First-principles data

indium tin sulfide In₂SnS₄ (Cmcm, no. 63) by r²SCAN -> field gradient Vzz (In) -6.88 ×10²¹ V/m², field gradient's asymmetry (In) 0.53, quadrupole coupling size (In) 128 MHz, highest NQR line (In) 20.9 MHz, field gradient Vzz (Sn) 14.3 ×10²¹ V/m², field gradient's asymmetry (Sn) 0.21
Sc₂Ni₂Cu intermetallic (C2/c, no. 15) by r²SCAN -> colour CIELAB (L*) 79, colour CIELAB (a*) 0.00, colour CIELAB (b*) 0.00, colour CIELAB (C*) 1
W₄Mo₃Cr intermetallic (P4/mmm, no. 123) by r²SCAN -> colour CIELAB (L*) 79, colour CIELAB (a*) 0.00, colour CIELAB (b*) -2, colour CIELAB (C*) 2
barium calcium copper silicide BaCaCuSi₃ (Fmmm, no. 69) by r²SCAN -> states at the Fermi level per eV per atom of its element (Ba 5d) 0.31, states at the Fermi level per eV per atom of its element (Ca 3d) 0.14, states at the Fermi level per eV per atom of its element (Cu 3d) 0.028, states at the Fermi level per eV per atom of its element (Si 3p) 0.13